Simulation summary

CsNH2SO3 (space group P21/c); r²SCAN; cesium electric field gradient (Vzz) 3.87 ×10²¹ V/m²; (Vxx − Vyy)/Vzz at the Cs site 0.71; size of the Cs NMR quadrupolar coupling CQ 0.321 MHz; max. NQR freq. (Cs) 0.065 MHz; nitrogen electric field gradient (Vzz) -8.63 ×10²¹ V/m²; (Vxx − Vyy)/Vzz at the N site 0.40
BaAg2TiSe3S (space group P1, no. 1); r2SCAN+rVV10; barium electric field gradient (Vzz) -3.68 ×10²¹ V/m²; (Vxx − Vyy)/Vzz at the Ba site 0.90; size of the Ba NMR quadrupolar coupling CQ 21.0 MHz; max. NQR freq. (Ba) 11.8 MHz; titanium electric field gradient (Vzz) 2.21 ×10²¹ V/m²; (Vxx − Vyy)/Vzz at the Ti site 0.88
YbTh(PO4)2 (space group C2, no. 5); r²SCAN; thorium electric field gradient (Vzz) -50.3 ×10²¹ V/m²; (Vxx − Vyy)/Vzz at the Th site 0.14; size of the Th NMR quadrupolar coupling CQ 3784 MHz; max. NQR freq. (Th) 1131 MHz; phosphorus electric field gradient (Vzz) 2.87 ×10²¹ V/m²; (Vxx − Vyy)/Vzz at the P site 0.96
Mg5MnO6 (space group C2/m, no. 12); r2SCAN+U; manganese electric field gradient (Vzz) 0.58 ×10²¹ V/m²; (Vxx − Vyy)/Vzz at the Mn site 0.45; size of the Mn NMR quadrupolar coupling CQ 4.63 MHz; max. NQR freq. (Mn) 1.34 MHz